Calculated properties

SiO2/4H-SiC(11-20), Si atom (bonded to 2 O at 1.63 to 1.77 Å and 2 C at 1.86 to 1.88 Å; 3.2 Å from the defect's centre; 0.7 Å into the 4H-SiC from the interface) at a Si vacancy (charge +1; spin moment 1 μB; 0.7 Å into the 4H-SiC from the interface) in a stack
functional: PBEsol ΔSCF on HSE06 geometries
remark: atoms' shifts narrowly missed their lab check; one small model of the interface; includes a wider rearrangement of the stack; atoms move off their sites; the frozen core made Si's shifts 12% too large in test molecules
initial-state contribution to the Si 2p core-level shift relative to the mean line position inside defect-free 4H-SiC: 1.64 eV
final-state (FS) part of the silicon 2p photoemission line shift from the interior average of the 4H-SiC in the absence of the defect: 0.39 eV

HfO2/SiO2 on Si0.75Ge0.25(001) strained to Si, Si atom (bonded to 1 O at 1.63 Å, 1 S at 1.99 Å and 2 Ge at 2.45 to 2.46 Å; bonded to the added S; 0.1 Å into the Si0.75Ge0.25 from the Si0.75Ge0.25/SiO2 interface at the channel's lower face) at a Si dangling bond (backed by two Ge and one O) with added S (charge 0; spin moment 1 μB; 0.8 Å into the amorphous SiO2 from the Si0.75Ge0.25/SiO2 interface at the channel's lower face) in a stack
functional: PBEsol ΔSCF on HSE06 geometries
remark: atoms' shifts narrowly missed their lab check; one small model of the interface; the alloy is an ordered stand-in; the frozen core made Si's shifts 12% too large in test molecules
initial-state contribution to the Si 2p core-level shift relative to the mean line position inside defect-free Si0.75Ge0.25: 0.29 eV